Simulation summary

[r2SCAN] hexagonal indium nitride, W_In, q = +3: on-site force constant of W (softest direction) = 42.9 eV/Å², on-site force constant of W (intermediate direction) = 43.8 eV/Å², on-site force constant of W (stiffest direction) = 43.8 eV/Å²